Compound & Symmetry & Method & Density of states within about 0.4 eV of the Fermi level [states/eV per atom] \\
\hline
VMo₃N₄ & P6̄m2, no. 187 & DFT-PBEsol & 0.365 \\